First-principles data

OH-terminated α-cristobalite SiO2(101) bearing 4.9 single Si–OH groups per square nanometer, In atom (bonded to 3 I, and to O of the surface) of intact adsorbed InI3, coverage 0.61 per nm²
functional: HSE06 ΔSCF on r2SCAN+rVV10 geometries
remark: its lab check passed, but had no case like this; its calibration, in a metal, may not carry over
binding energy E_b of the indium 3d5/2 level with respect to the vacuum level of the surface without adsorbates (calibrated to one measured line): 451.39 eV

Si(100)-(2×1), with one OH and one H on each dimer, and every OH on the same side of the row, In atom (bonded to 3 Cl, and to O of the surface) of intact adsorbed InCl3, coverage 0.85 per nm²
functional: r2SCAN ΔSCF on r2SCAN+rVV10 geometries
remark: its lab check passed, but had no case like this; the surface is metastable, as it has a lower form; its calibration, in a metal, may not carry over; less sure, as electrons probably drifted into a level that the hole pulls down
binding energy E_b of the indium 3d5/2 level with respect to the vacuum level of the surface without adsorbates (calibrated to one measured line): 450.45 eV

clean Cu(100) surface, In atom (in CH3In; bonded to C, and to 4 Cu of the surface) of reacted InMe3 (split into CH3In (on Cu) and 2 × CH3 (on Cu)), coverage 0.99 per nm²
functional: RPBE ΔSCF on r2SCAN+rVV10 geometries
remark: its lab check passed, but had no case like this; its calibration, in a metal, may not carry over; other products may be lower
binding energy of the In 3d5/2 photoemission line (zero at the Fermi level, calibrated using one measured line): 444.16 eV

clean (110) surface of InAs, surface In atom (bonded to 3 As, and to Cl of the adsorbate; 0.3 Å below the adsorbate-free surface's top heavy atom) beside the adsorbed product of the step TiCl4 → TiCl3* + Cl*, coverage 0.64 per nm²
functional: HSE06 ΔSCF on r2SCAN+rVV10 geometries
remark: its lab check passed, but had no case like this; its calibration, in a metal, may not carry over; the product may have lower forms
binding energy E_b of the indium 3d5/2 level with respect to the vacuum level of the surface without adsorbates (calibrated to one measured line): 449.10 eV

bare, unpassivated NiSi(010) (space group No. 62, Pnma setting, b shortest), In atom (bonded to Cl, and to Si of the surface) of intact adsorbed InCl3, coverage 0.89 per nm²
functional: PBEsol ΔSCF on r2SCAN+rVV10 geometries
remark: its lab check passed, but had no case like this; the thin slab distorts; the surface is metastable, as it has a lower form; partly dissociated, with a bond stretched by over 18%; its calibration, in a metal, may not carry over; at best metastable, as a reacted form is lower
binding energy of the In 3d5/2 photoemission line (zero at the Fermi level, calibrated using one measured line): 444.34 eV